According to r²SCAN+U+rVV10, Ni2PdSnO5 [P1] has a net magnetization of 0.09 μB per atom.
According to DFT (r2SCAN), monoclinic bismuth niobium oxide BiNbO4 [C2/c, No. 15] has a net magnetization of 0.00 μB per atom.
At the DFT (r2SCAN) level, tetragonal zirconium tantalum carbide ZrTa5C2 [P4mm, No. 99] shows a net magnetization of 0.00 μB per atom.
According to r²SCAN+rVV10, paramelaconite (Cu4O3) has a net magnetization of 0.00 μB per atom.
At the DFT (r2SCAN) level, orthorhombic magnesium scandium zirconium nitride MgScZrN3 [Imm2, No. 44] shows a net magnetization of 0.00 μB per atom.
At the DFT (r2SCAN) level, cubic Zr6Ni18CuAl14 intermetallic [Pm-3, No. 200] shows a net magnetization of 0.00 μB per atom.
At the DFT (r2SCAN) level, trigonal V3CrRu6Zn2 intermetallic [P-3m1, No. 164] shows a net magnetization of 0.00 μB per atom.
According to DFT (r2SCAN), monoclinic tungsten molybdenum manganese carbide WMo2MnC2 [Pc, No. 7] has a net magnetization of 0.00 μB per atom.
According to DFT (r2SCAN), monoclinic YTiNb intermetallic [Pm, No. 6] has a net magnetization of 0.00 μB per atom.
According to hybrid DFT (HSE06), orthorhombic K3AsS4 [Pnma, No. 62] has a net magnetization of 0.00 μB per atom.
At the DFT (r2SCAN) level, trigonal PbTi9Si2C6 [P-3m1, No. 164] shows a net magnetization of 0.00 μB per atom.
At the DFT (r2SCAN) level, orthorhombic iron aluminum germanide FeAl2Ge [Cmcm, No. 63] shows a net magnetization of 0.00 μB per atom.
At the r²SCAN+rVV10 level, CdGa2Bi2Se [P63mc] shows a net magnetization of 0.00 μB per atom.
At the DFT (r2SCAN) level, beta-FeB shows a net magnetization of 0.00 μB per atom. Experimentally, it has a saturation moment per atom of 0.56 μB (FeB type, bulk magnetic measurements).
At the DFT (r2SCAN) level, tetragonal lanthanum nickel phosphide LaNi2P4 [I4/mmm, No. 139] shows a net magnetization of 0.00 μB per atom.
According to DFT (r2SCAN), VMoC [C2/m] (remark: the magnetic order is undecided) has a net magnetization of 0.00 μB per atom.
According to r²SCAN+rVV10, Ni3GeS5 [P3m1] has a net magnetization of 0.06 μB per atom.
At the DFT (r2SCAN) level, tetragonal gadolinium niobium oxide Gd3Nb4O3 [I4/mmm, No. 139] shows a net magnetization of 0.00 μB per atom.
According to DFT (r2SCAN), tetragonal Fe2Ta2TiGeC3 [P4/mmm, No. 123] has a net magnetization of 0.00 μB per atom.
According to DFT (r2SCAN), trigonal potassium manganese tantalum oxide K3Mn4Ta3O17 [P3m1, No. 156] has a net magnetization of 0.00 μB per atom.
At the DFT (r2SCAN) level, orthorhombic potassium iron oxide KFeO2 [Fdd2, No. 43] shows a net magnetization of 0.00 μB per atom.
At the DFT (r2SCAN) level, tetragonal MnZnCuCaSe4 [I-4, No. 82] shows a net magnetization of 0.50 μB per atom.
At the DFT (r2SCAN) level, MnScN2 [P3m1] (remark: the magnetic order is undecided) shows a net magnetization of 0.00 μB per atom.
At the DFT (r2SCAN) level, Mg3Mo [P-3m1] shows a net magnetization of 0.00 μB per atom.
According to HSE06+D3, orthorhombic Te2SO7 [Pmn2_1, No. 31] has a net magnetization of 0.00 μB per atom.
According to DFT (r2SCAN), CaSn(CO3)2 [P63/mmc] has a net magnetization of 0.00 μB per atom.
At the r²SCAN+rVV10 level, rhombohedral V3MnAg2Se2S6 [R3m, No. 160] shows a net magnetization of 0.57 μB per atom.
According to DFT (r2SCAN), Zn2WO5 [C2221] has a net magnetization of 0.00 μB per atom.
According to r²SCAN+rVV10, MgScN [P4/nmm] has a net magnetization of 0.00 μB per atom.
According to DFT (r2SCAN), monoclinic VCr3Ni3 intermetallic [P2_1/m, No. 11] (remark: the magnetic order is undecided) has a net magnetization of 0.17 μB per atom.
At the DFT (r2SCAN) level, monoclinic BiBaO3 [C2/m, No. 12] shows a net magnetization of 0.00 μB per atom.
At the r²SCAN+rVV10 level, orthorhombic NbTeF2 [Cmcm, No. 63] shows a net magnetization of 0.00 μB per atom.